1. FrRbSe2 (P-62m): r²SCAN+rVV10 ⟨q_Bader⟩(Fr) 0.77 e, ⟨q_Bader⟩(Rb) 0.80 e, ⟨q_Bader⟩(Se) -0.79 e
2. HfBr2Cl6 (C2/c): r²SCAN+rVV10 absolute value of the nuclear quadrupole coupling constant of bromine 976 MHz, maximum bromine nuclear quadrupole resonance (NQR) frequency 488 MHz
3. Tl2HfI5Br (I4mm): r²SCAN+rVV10 electron mass m* in the basal (ab) plane 0.71 mₑ, me*[001] 5.2 mₑ
4. cubic GaV4S8: r²SCAN magnetization 0.26 T, spin polarization of the density of states at the Fermi level -100 % [measured: saturation moment per atom = 0.062 μB]
5. C17H26N2O9 (P1): r²SCAN+rVV10 E_above_hull 171 meV/atom, E_coh 4.64 eV atom⁻¹, mass per unit volume 1.45 g/cm³
6. BaV6S8 (R-3): r²SCAN 5d-projected local density of states at the Fermi level per eV per barium atom 0.097, 3d-projected local density of states at the Fermi level per eV per vanadium atom 1.12, 3p-projected local density of states at the Fermi level per eV per sulfur atom 0.16
7. La5Ga2Te2 (Cmce): r²SCAN+rVV10 shear modulus 21.8 GPa, E-modulus 57.4 GPa, Poisson's ratio 0.32, mass per unit volume 6.44 g/cm³, bulk modulus −V(∂P/∂V) 51.7 GPa, universal elastic anisotropy (AU) 0.64
8. ScHfGa6 (P4/mmm): r²SCAN resistivity–mean free path product along the worst axis 13.8 ×10⁻¹⁶ Ω m²